Simulation summary

Within r2SCAN+SOC, SnCdCu$_2$Se$_2$S$_2$ [C2, monoclinic] is found to have a spin-orbit-induced spin splitting in the valence band of 12 meV, a coefficient α of the SOC-induced valence-band spin splitting of 0.52 eV Å, a spin-splitting energy ΔE (CB) of 9 meV and a conduction-band spin-splitting constant α of 0.94 eV Å.
AuAgO$_2$ [C2/m, monoclinic] was studied in r2SCAN+SOC, where its spin-orbit-induced spin splitting in the valence band equals 0.00 meV, its coefficient α of the SOC-induced valence-band spin splitting equals 0.00 eV Å, its spin-splitting energy ΔE (CB) equals 0.00 meV and its conduction-band spin-splitting constant α equals 0.00 eV Å.
Within r2SCAN+SOC, InCaRbBr$_6$ [P$\bar{3}$1c, trigonal] is found to have a spin-orbit-induced spin splitting in the valence band of 0.00 meV, a coefficient α of the SOC-induced valence-band spin splitting of 0.00 eV Å, a spin-splitting energy ΔE (CB) of 0.00 meV and a conduction-band spin-splitting constant α of 0.00 eV Å.
C$_4$H$_3$Cl$_2$NS [P2$_1$/c, monoclinic] was studied in r2SCAN+SOC, where its spin-orbit-induced spin splitting in the valence band equals 0.00 meV, its coefficient α of the SOC-induced valence-band spin splitting equals 0.00 eV Å, its spin-splitting energy ΔE (CB) equals 0.00 meV and its conduction-band spin-splitting constant α equals 0.00 eV Å.
Within r2SCAN+SOC, BeKCsH$_4$ [Cmcm, orthorhombic] is found to have a spin-orbit-induced spin splitting in the valence band of 0.00 meV, a coefficient α of the SOC-induced valence-band spin splitting of 0.00 eV Å, a spin-splitting energy ΔE (CB) of 0.00 meV and a conduction-band spin-splitting constant α of 0.00 eV Å.
C$_{12}$H$_9$Cl$_4$NO [P$\bar{1}$, triclinic] was studied in r2SCAN+SOC, where its spin-orbit-induced spin splitting in the valence band equals 0.00 meV, its coefficient α of the SOC-induced valence-band spin splitting equals 0.00 eV Å, its spin-splitting energy ΔE (CB) equals 0.00 meV and its conduction-band spin-splitting constant α equals 0.00 eV Å.
RbTl2InCl4 [P2/m] was studied in r2SCAN+SOC, where its spin-orbit-induced spin splitting in the valence band equals 0.00 meV, its coefficient α of the SOC-induced valence-band spin splitting equals 0.00 eV Å, its spin-splitting energy ΔE (CB) equals 0.00 meV and its conduction-band spin-splitting constant α equals 0.00 eV Å.
CuAs$_3$O$_8$ [C2/m, monoclinic] was studied in r2SCAN+SOC, where its spin-orbit-induced spin splitting in the valence band equals 0.00 meV, its coefficient α of the SOC-induced valence-band spin splitting equals 0.00 eV Å, its spin-splitting energy ΔE (CB) equals 0.00 meV and its conduction-band spin-splitting constant α equals 0.00 eV Å.